{"compound": "CoCuAl2", "space_group": "P4/mmm", "system": "+1.5% uniaxial strain along [001]", "method": "PBE", "density of states within about 0.2 eV of the Fermi energy [states/eV per atom]": 0.379, "mean carrier speed at the Fermi energy [10⁵ m/s]": 5.540, "degree of spin polarisation around E_F [%]": 3.58, "highest spin magnetic moment among all atomic sites [μB]": 0.489, "strain-induced change in total energy [meV per atom]": 0.618, "stress along the uniaxial loading direction (positive for tension) [GPa]": 0.981}
{"compound": "Mn2CoPO7", "space_group": "Cm", "method": "PBE+U", "atomic volume [Å³/atom]": 12}
{"compound": "AuAlAsBr", "space_group": "R3m", "method": "HSE06", "calculated minimum direct energy gap [eV]": 1.775}
{"compound": "Cs2RbAsBr6", "space_group": "Fm-3m", "system": "(001) plane strained biaxially by +1.5%", "method": "LAK", "hole conductivity effective mass (directional harmonic mean) [m_e]": 1.239}
{"compound": "TiMo", "space_group": "Cmmm", "system": "under an applied pressure of 8 GPa", "method": "EAM (force field)", "remark": "doubtful: it relaxed to a cell whose proportions differ from the given one's by over 8%", "atomic volume [Å³/atom]": 16}
{"compound": "TiTaW", "space_group": "Imma", "system": "-3.6% uniaxial strain along [001], other dimensions held", "method": "PBE", "density of states within about 0.2 eV of the Fermi energy [states/eV per atom]": 0.886}
{"compound": "MoTiN2", "space_group": "P4/mmm", "method": "RPBE", "density of states within about 0.2 eV of the Fermi energy [states/eV per atom]": 0.625, "mean carrier speed at the Fermi energy [10⁵ m/s]": 5.190}
{"compound": "Sc2PbSnO6", "space_group": "R-3", "method": "PBEsol", "ΔE_f [eV atom⁻¹]": -2.5}